DFT (r2SCAN) run on monoclinic AlZnF5 [C2/c] finished: energy offset between the first and second valence bands = 0.00 eV